Calculated properties

## monoclinic HfO2 (P21/c), Y on Hf's site, charge -1
r2SCAN results
remark: such values missed their lab check, which had only other elements; the frozen core may make Hf's shifts 10 to 20% too large
Hf 4f binding energy shift relative to defect-free bulk in the initial-state approximation (single atom 3.3 Å from the defect centre): -0.31 eV
mean Hf 4f BE shift vs. defect-free bulk in the initial-state approximation (2 atoms 3.4 Å from the defect centre, lower-valued of 2 groups at this distance): -0.28 eV
initial-state ΔEB(Hf 4f) w.r.t. perfect crystal (avg. of 2 atoms at r = 3.4 Å from defect center, higher-valued of 2 site types at this r): -0.20 eV
Hf 4f core-electron binding energy shift ΔCEBE referenced to defect-free bulk (initial-state model, mean of 2 atoms at a distance of 3.5 Å from the defect centre): -0.21 eV